DFT results

## hydroxylated monoclinic HfO2(-111), with 2.3 terminal OH and 2.3 bridging OH per nm², surface Hf atom (bonded to 6 O, and to O of the adsorbate; 1.9 Å below the adsorbate-free surface's top heavy atom; one of 2 alike) beside intact adsorbed 2,2,6,6-tetramethyl-3,5-heptanedione (enol), coverage 0.57 per nm²
r²SCAN ΔSCF on r²SCAN+rVV10 geometries results
remark: its lab check passed, but had no case like this; its calibration, in a metal, may not carry over; at best metastable, as a reacted form is lower; less sure for a transition metal in a compound
Hf 4f7/2 BE (vs. E_vac of the adsorbate-free surface, one-point calibration to experiment): 21.47 eV